First-principles data

| Compound | System | Functional | Remark | ²⁷Al isotropic hyperfine coupling constant [MHz] | b(²⁷Al) = (A∥ − A_iso)/2 [MHz] |
|---|---|---|---|---|---|
| AlN | oxygen–titanium defect pair (O_N–Ti_Al), charge +1, spin 1/2, about Cs symmetry, nucleus: Al with 4 N at 1.89 to 1.90 Å, 3.18 Å from the atom with the most spin, mean of 2 alike | r2SCAN on HSE06 geometries | the isotropic part lacks core polarization | 4.51 | 0.70 |